DFT results

At the BEEF-vdW level, TaMoW₈ in P-1 shows an energy of formation of 0.0 eV/atom. At the DFT (PBEsol) level, Ba₃In₂Zn in P4/mmm shows an energy of formation of -0.3 eV/atom. According to r2SCAN meta-GGA, CaPtF in R-3m has an energy of formation of -2.4 eV/atom. At the PET-OMat-S (machine-learned potential) level, Ag₃NbS₂TeSe in Cm shows an energy of formation of -0.4 eV/atom. According to HSE06 hybrid DFT, Li₂MgSnSe₄ in P2/m has an energy of formation of -1.0 eV/atom. According to DFT (PBEsol), CaPdAuP₂ in I-4m2 has an energy of formation of -0.7 eV/atom. At the r2SCAN+SOC level, La₅YAu₄Hg₂ in I4mm shows an energy of formation of -0.8 eV/atom. At the AM05 level, LaZnAl in C2/m (remark: doubtful: it includes the strain energy of another functional's geometry) shows an energy of formation of -0.3 eV/atom. According to MS0, ordered Al₀.₂₅In₀.₇₅Te in I422 has an energy of formation of -0.1 eV/atom. According to r2SCAN meta-GGA, Sc₂CdSi₂ in P4/mbm has an energy of formation of -0.7 eV/atom. According to MACE-MPA-0 (machine-learned potential), HfNb₂CN₂ in I4mm has an energy of formation of -1.2 eV/atom. At the MS0 level, Sr₃SnSe₄ in Pm-3m shows an energy of formation of -1.8 eV/atom. At the DFT (PBEsol) level, ordered GaP₀.₄As₀.₆ in R3m shows an energy of formation of -0.3 eV/atom. According to r2SCAN meta-GGA, NaLiGa₂S₄ in I-4 has an energy of formation of -1.2 eV/atom. At the vdW-DF3-opt1 level, LaYS₂ in R3m shows an energy of formation of -2.3 eV/atom. According to MS0, La2Ni in I4/mcm has an energy of formation of -0.1 eV/atom. At the DFT (PBEsol) level, TmLa₂O₄I in P4/mmm shows an energy of formation of -3.1 eV/atom. According to MACE-MPA-0+D3(BJ) (machine-learned potential), CsRbNaIrCl₆ in F-43m has an energy of formation of -1.6 eV/atom. At the r2SCAN meta-GGA level, Ga3AlAs3Sb in R3m shows an energy of formation of -0.4 eV/atom. According to r2SCAN meta-GGA, SrNiSn₂Si in I4mm has an energy of formation of -0.4 eV/atom. At the r2SCAN+D3(BJ) level, W₃MoS₅Se₃ in P3m1 shows an energy of formation of -0.9 eV/atom. According to PET-OMat-S (machine-learned potential), Ru₃IrNi₂ in P3m1 has an energy of formation of 0.1 eV/atom. At the r2SCAN meta-GGA level, Pt₂AuAl in P4/mmm shows an energy of formation of -0.6 eV/atom. According to BEEF-vdW, Ta₂Cu₂In in I4/mmm has an energy of formation of 0.2 eV/atom. At the optB88-vdW level, IrRhAl₄ in C2/m shows an energy of formation of -0.7 eV/atom. At the DFT-LDA level, ZrIrP in F-43m shows an energy of formation of -1.0 eV/atom. At the RPA@r2SCAN level, SrCaO2 in R-3m shows an energy of formation of -3.1 eV/atom. At the r2SCAN+SOC level, InGaSSe2 in Cc (remark: doubtful: it includes the strain energy of another functional's geometry) shows an energy of formation of -0.7 eV/atom. At the RPA@r2SCAN level, V₂CO in R3m shows an energy of formation of -1.2 eV/atom. At the RPA@r2SCAN level, Pt₅SnP in P4/mmm shows an energy of formation of -0.4 eV/atom. At the r2SCAN meta-GGA level, ZrSnO₄ in P2₁2₁2₁ shows an energy of formation of -2.7 eV/atom. At the TM level, YNi₄Cu in F-43m shows an energy of formation of -0.2 eV/atom.